First-principles data

* Bi$_2$AuCuS$_4$ (Pm), under biaxial strain of +0.75% in the (001) plane: PBEsol lattice parameter along the a axis 6.433 Å, b-axis lattice constant 4.031 Å, cell parameter along the c axis 6.927 Å, crystallographic density D$_x$ 7.458 g/cm^3, mean distance to the closest neighbouring atom 2.459 Å, minimum first-shell distance around Bi 2.741 Å